Computed values

isolated neutral Ti–Tc diatomic system, lowest electronic state found, unrestricted calculation by scalar-relativistic r²SCAN -> expectation value of the S² operator with the atoms 1.2 Å apart 0.75, expectation value of the S² operator with the atoms 1.3 Å apart 0.75, expectation value of the S² operator with the atoms 1.4 Å apart 0.75, expectation value of the S² operator with the atoms 1.5 Å apart 0.75, expectation value of the S² operator with the atoms 1.6 Å apart 0.75, expectation value of the S² operator with the atoms 1.8 Å apart 0.99
isolated neutral Ca–Re diatomic system, lowest electronic state found, unrestricted calculation by scalar-relativistic r²SCAN -> expectation value of the S² operator with the atoms 1.3 Å apart 0.75, expectation value of the S² operator with the atoms 1.4 Å apart 0.75, expectation value of the S² operator with the atoms 1.5 Å apart 0.76, expectation value of the S² operator with the atoms 1.6 Å apart 0.76, expectation value of the S² operator with the atoms 1.8 Å apart 3.83, expectation value of the S² operator with the atoms 2 Å apart 3.90
isolated neutral Cu–Cd diatomic system, lowest electronic state found, unrestricted calculation by scalar-relativistic r²SCAN -> expectation value of the S² operator with the atoms 2.2 Å apart 0.77, expectation value of the S² operator with the atoms 2.4 Å apart 0.77
isolated neutral I–Tl diatomic system, lowest electronic state found, unrestricted calculation by scalar-relativistic r²SCAN -> expectation value of the S² operator with the atoms 0.9 Å apart 0.01, expectation value of the S² operator with the atoms 1 Å apart 0.00, expectation value of the S² operator with the atoms 1.1 Å apart 0.00, expectation value of the S² operator with the atoms 1.2 Å apart 0.00, expectation value of the S² operator with the atoms 1.3 Å apart 0.00, expectation value of the S² operator with the atoms 1.4 Å apart 0.00
isolated neutral S–Ti diatomic system, lowest electronic state found, unrestricted calculation by scalar-relativistic r²SCAN -> expectation value of the S² operator with the atoms 1 Å apart 6.00, expectation value of the S² operator with the atoms 1.1 Å apart 2.18, expectation value of the S² operator with the atoms 1.2 Å apart 6.01, expectation value of the S² operator with the atoms 1.3 Å apart 2.02, expectation value of the S² operator with the atoms 1.4 Å apart 2.01, expectation value of the S² operator with the atoms 1.5 Å apart 2.01
isolated neutral B–Cu diatomic system, lowest electronic state found, unrestricted calculation by scalar-relativistic r²SCAN -> expectation value of the S² operator with the atoms 0.1 Å apart 2.01, expectation value of the S² operator with the atoms 0.125 Å apart 2.02, expectation value of the S² operator with the atoms 0.15 Å apart 2.02, expectation value of the S² operator with the atoms 0.2 Å apart 2.03, expectation value of the S² operator with the atoms 0.25 Å apart 2.03, expectation value of the S² operator with the atoms 0.3 Å apart 2.03
isolated neutral Be–Hf diatomic system, lowest electronic state found, unrestricted calculation by scalar-relativistic r²SCAN -> expectation value of the S² operator with the atoms 0.45 Å apart 0.00, expectation value of the S² operator with the atoms 0.5 Å apart 0.00, expectation value of the S² operator with the atoms 0.6 Å apart 0.00, expectation value of the S² operator with the atoms 0.7 Å apart 0.00, expectation value of the S² operator with the atoms 0.8 Å apart 0.00, expectation value of the S² operator with the atoms 0.9 Å apart 0.00
isolated neutral Sc–Tl diatomic system, lowest electronic state found, unrestricted calculation by scalar-relativistic r²SCAN -> expectation value of the S² operator with the atoms 0.3 Å apart 2.01, expectation value of the S² operator with the atoms 0.35 Å apart 2.01, expectation value of the S² operator with the atoms 0.4 Å apart 2.01, expectation value of the S² operator with the atoms 0.45 Å apart 2.01, expectation value of the S² operator with the atoms 0.5 Å apart 2.02, expectation value of the S² operator with the atoms 0.6 Å apart 2.01
isolated neutral Se–Lu diatomic system, lowest electronic state found, unrestricted calculation by scalar-relativistic r²SCAN -> expectation value of the S² operator with the atoms 0.35 Å apart 0.76, expectation value of the S² operator with the atoms 0.4 Å apart 0.76, expectation value of the S² operator with the atoms 0.45 Å apart 0.75, expectation value of the S² operator with the atoms 0.5 Å apart 0.75, expectation value of the S² operator with the atoms 0.6 Å apart 0.75, expectation value of the S² operator with the atoms 0.7 Å apart 0.75
an isolated pair of neutral Tc atoms, lowest electronic state found, spin-unrestricted by scalar-relativistic r²SCAN -> expectation value of the S² operator with the atoms 0.7 Å apart 6.00, expectation value of the S² operator with the atoms 0.8 Å apart 2.02, expectation value of the S² operator with the atoms 0.9 Å apart 2.03, expectation value of the S² operator with the atoms 1 Å apart 2.03, expectation value of the S² operator with the atoms 1.1 Å apart 1.02, expectation value of the S² operator with the atoms 1.2 Å apart 2.01
isolated neutral P–Zn diatomic system, lowest electronic state found, unrestricted calculation by scalar-relativistic r²SCAN -> expectation value of the S² operator with the atoms 0.2 Å apart 0.75, expectation value of the S² operator with the atoms 0.25 Å apart 0.75, expectation value of the S² operator with the atoms 0.3 Å apart 0.94, expectation value of the S² operator with the atoms 0.35 Å apart 0.76, expectation value of the S² operator with the atoms 0.4 Å apart 0.75, expectation value of the S² operator with the atoms 0.45 Å apart 0.75
isolated neutral O–As diatomic system, lowest electronic state found, unrestricted calculation by scalar-relativistic r²SCAN -> expectation value of the S² operator with the atoms 0.15 Å apart 3.75, expectation value of the S² operator with the atoms 0.2 Å apart 3.75, expectation value of the S² operator with the atoms 0.25 Å apart 0.76, expectation value of the S² operator with the atoms 0.3 Å apart 0.75, expectation value of the S² operator with the atoms 0.35 Å apart 0.75, expectation value of the S² operator with the atoms 0.4 Å apart 0.75
an isolated pair of neutral Pb and Bi atoms, lowest electronic state found, spin-unrestricted by scalar-relativistic r²SCAN -> expectation value of the S² operator with the atoms 1.6 Å apart 0.76, expectation value of the S² operator with the atoms 1.8 Å apart 0.76, expectation value of the S² operator with the atoms 2 Å apart 0.76, expectation value of the S² operator with the atoms 2.2 Å apart 0.76, expectation value of the S² operator with the atoms 2.4 Å apart 0.76, expectation value of the S² operator with the atoms 2.6 Å apart 0.77
an isolated pair of neutral Ar and Ge atoms, lowest electronic state found, spin-unrestricted by scalar-relativistic r²SCAN -> expectation value of the S² operator with the atoms 1.1 Å apart 2.01, expectation value of the S² operator with the atoms 1.2 Å apart 2.01, expectation value of the S² operator with the atoms 1.3 Å apart 2.01, expectation value of the S² operator with the atoms 1.4 Å apart 2.01, expectation value of the S² operator with the atoms 1.5 Å apart 2.01, expectation value of the S² operator with the atoms 1.6 Å apart 2.01
an isolated pair of neutral Ti and Pd atoms, lowest electronic state found, spin-unrestricted by scalar-relativistic r²SCAN -> expectation value of the S² operator with the atoms 0.25 Å apart 0.00, expectation value of the S² operator with the atoms 0.3 Å apart 0.00, expectation value of the S² operator with the atoms 0.35 Å apart 0.00, expectation value of the S² operator with the atoms 0.4 Å apart 0.00, expectation value of the S² operator with the atoms 0.45 Å apart 0.00, expectation value of the S² operator with the atoms 0.5 Å apart 2.01
isolated neutral Be–Tl diatomic system, lowest electronic state found, unrestricted calculation by scalar-relativistic r²SCAN -> expectation value of the S² operator with the atoms 1 Å apart 3.76, expectation value of the S² operator with the atoms 1.1 Å apart 3.76, expectation value of the S² operator with the atoms 1.2 Å apart 3.76, expectation value of the S² operator with the atoms 1.3 Å apart 3.76, expectation value of the S² operator with the atoms 1.4 Å apart 3.76, expectation value of the S² operator with the atoms 1.5 Å apart 3.76
an isolated pair of neutral Fe and Pt atoms, lowest electronic state found, spin-unrestricted by scalar-relativistic r²SCAN -> expectation value of the S² operator with the atoms 1.3 Å apart 2.01, expectation value of the S² operator with the atoms 1.4 Å apart 6.02, expectation value of the S² operator with the atoms 1.5 Å apart 6.03, expectation value of the S² operator with the atoms 1.6 Å apart 6.03, expectation value of the S² operator with the atoms 1.8 Å apart 6.04, expectation value of the S² operator with the atoms 2 Å apart 6.04
an isolated pair of neutral Rb and In atoms, lowest electronic state found, spin-unrestricted by scalar-relativistic r²SCAN -> expectation value of the S² operator with the atoms 1.3 Å apart 2.01, expectation value of the S² operator with the atoms 1.4 Å apart 2.01, expectation value of the S² operator with the atoms 1.5 Å apart 2.01, expectation value of the S² operator with the atoms 1.6 Å apart 2.01, expectation value of the S² operator with the atoms 1.8 Å apart 2.01, expectation value of the S² operator with the atoms 2 Å apart 2.01
isolated neutral Mg–I diatomic system, lowest electronic state found, unrestricted calculation by scalar-relativistic r²SCAN -> expectation value of the S² operator with the atoms 1.8 Å apart 0.75, expectation value of the S² operator with the atoms 2 Å apart 0.75, expectation value of the S² operator with the atoms 2.2 Å apart 0.75, expectation value of the S² operator with the atoms 2.4 Å apart 0.75
isolated neutral As–Pb diatomic system, lowest electronic state found, unrestricted calculation by scalar-relativistic r²SCAN -> expectation value of the S² operator with the atoms 0.8 Å apart 0.76, expectation value of the S² operator with the atoms 0.9 Å apart 0.75, expectation value of the S² operator with the atoms 1 Å apart 0.75, expectation value of the S² operator with the atoms 1.1 Å apart 0.75, expectation value of the S² operator with the atoms 1.2 Å apart 0.75, expectation value of the S² operator with the atoms 1.3 Å apart 0.75
isolated neutral Sc–Ir diatomic system, lowest electronic state found, unrestricted calculation by scalar-relativistic r²SCAN -> expectation value of the S² operator with the atoms 1.3 Å apart 0.00, expectation value of the S² operator with the atoms 1.4 Å apart 0.00, expectation value of the S² operator with the atoms 1.5 Å apart 0.00, expectation value of the S² operator with the atoms 1.6 Å apart 0.00, expectation value of the S² operator with the atoms 1.8 Å apart 0.00
isolated neutral Br–Lu diatomic system, lowest electronic state found, unrestricted calculation by scalar-relativistic r²SCAN -> expectation value of the S² operator with the atoms 0.35 Å apart 0.00, expectation value of the S² operator with the atoms 0.4 Å apart 0.00, expectation value of the S² operator with the atoms 0.45 Å apart 0.00, expectation value of the S² operator with the atoms 0.5 Å apart 0.00, expectation value of the S² operator with the atoms 0.6 Å apart 0.00, expectation value of the S² operator with the atoms 0.7 Å apart 0.00
isolated neutral Cd–Ba diatomic system, lowest electronic state found, unrestricted calculation by scalar-relativistic r²SCAN -> expectation value of the S² operator with the atoms 2.4 Å apart 2.02, expectation value of the S² operator with the atoms 2.6 Å apart 2.01, expectation value of the S² operator with the atoms 2.8 Å apart 2.01, expectation value of the S² operator with the atoms 3 Å apart 2.01, expectation value of the S² operator with the atoms 3.25 Å apart 2.01, expectation value of the S² operator with the atoms 3.5 Å apart 0.55
an isolated pair of neutral Be and Mn atoms, lowest electronic state found, spin-unrestricted by scalar-relativistic r²SCAN -> expectation value of the S² operator with the atoms 0.35 Å apart 0.75, expectation value of the S² operator with the atoms 0.4 Å apart 0.75, expectation value of the S² operator with the atoms 0.45 Å apart 0.75, expectation value of the S² operator with the atoms 0.5 Å apart 0.75, expectation value of the S² operator with the atoms 0.6 Å apart 0.75, expectation value of the S² operator with the atoms 0.7 Å apart 0.75
an isolated pair of neutral Nb and Xe atoms, lowest electronic state found, spin-unrestricted by scalar-relativistic r²SCAN -> expectation value of the S² operator with the atoms 0.35 Å apart 0.76, expectation value of the S² operator with the atoms 0.4 Å apart 0.76, expectation value of the S² operator with the atoms 0.45 Å apart 3.77, expectation value of the S² operator with the atoms 0.5 Å apart 8.76, expectation value of the S² operator with the atoms 0.6 Å apart 3.76, expectation value of the S² operator with the atoms 0.7 Å apart 0.77
an isolated pair of neutral Si and Cu atoms, lowest electronic state found, spin-unrestricted by scalar-relativistic r²SCAN -> expectation value of the S² operator with the atoms 1.8 Å apart 0.76, expectation value of the S² operator with the atoms 2 Å apart 0.76
isolated neutral F–Ru diatomic system, lowest electronic state found, unrestricted calculation by scalar-relativistic r²SCAN -> expectation value of the S² operator with the atoms 0.5 Å apart 3.76, expectation value of the S² operator with the atoms 0.6 Å apart 0.81, expectation value of the S² operator with the atoms 0.7 Å apart 0.78, expectation value of the S² operator with the atoms 0.8 Å apart 0.77, expectation value of the S² operator with the atoms 0.9 Å apart 0.76, expectation value of the S² operator with the atoms 1 Å apart 0.75
isolated neutral H–Br diatomic system, lowest electronic state found, unrestricted calculation by scalar-relativistic r²SCAN -> expectation value of the S² operator with the atoms 0.6 Å apart 0.00, expectation value of the S² operator with the atoms 0.7 Å apart 0.00, expectation value of the S² operator with the atoms 0.8 Å apart 0.00, expectation value of the S² operator with the atoms 0.9 Å apart 0.00, expectation value of the S² operator with the atoms 1 Å apart 0.00, expectation value of the S² operator with the atoms 1.1 Å apart 0.00
an isolated pair of neutral F and Ni atoms, lowest electronic state found, spin-unrestricted by scalar-relativistic r²SCAN -> expectation value of the S² operator with the atoms 1.5 Å apart 0.92
an isolated pair of neutral Ar and Xe atoms, lowest electronic state found, spin-unrestricted by scalar-relativistic r²SCAN -> expectation value of the S² operator with the atoms 1.2 Å apart 2.00, expectation value of the S² operator with the atoms 1.3 Å apart 2.00, expectation value of the S² operator with the atoms 1.4 Å apart 0.00, expectation value of the S² operator with the atoms 1.5 Å apart 0.00, expectation value of the S² operator with the atoms 1.6 Å apart 0.00, expectation value of the S² operator with the atoms 1.8 Å apart 0.00
isolated neutral Nb–Bi diatomic system, lowest electronic state found, unrestricted calculation by scalar-relativistic r²SCAN -> expectation value of the S² operator with the atoms 0.9 Å apart 0.00, expectation value of the S² operator with the atoms 1 Å apart 0.00, expectation value of the S² operator with the atoms 1.1 Å apart 0.00, expectation value of the S² operator with the atoms 1.2 Å apart 0.00, expectation value of the S² operator with the atoms 1.3 Å apart 2.01, expectation value of the S² operator with the atoms 1.4 Å apart 2.01
an isolated pair of neutral Be and Sr atoms, lowest electronic state found, spin-unrestricted by scalar-relativistic r²SCAN -> expectation value of the S² operator with the atoms 0.1 Å apart 6.00, expectation value of the S² operator with the atoms 0.125 Å apart 6.00, expectation value of the S² operator with the atoms 0.15 Å apart 6.00, expectation value of the S² operator with the atoms 0.2 Å apart 6.00, expectation value of the S² operator with the atoms 0.25 Å apart 6.00, expectation value of the S² operator with the atoms 0.3 Å apart 6.01